strontium silver sulfide Sr<sub>4</sub>Ag<sub>7</sub>S<sub>8</sub> (P3m1); r²SCAN; formation energy -1.06 eV per atom
Fe6CuAlC (F-43m); r²SCAN; formation energy 0.06 eV per atom